DFT results

a search for surface states (r2SCAN) run on ZnAl2As2Te (Pmn21) finished: calculated surface electronic gap from a semilocal exchange-correlation functional = 1.62 eV
a search for surface states (r2SCAN) run on scheelite-type YAsO4 (I41/a) finished: calculated surface electronic gap from a semilocal exchange-correlation functional = 4.69 eV
a search for surface states (r2SCAN) run on TmAgSe2 (Pnma) (remark: may differ on a face or cut of like energy; 4f levels left out) finished: calculated surface electronic gap from a semilocal exchange-correlation functional = 2.17 eV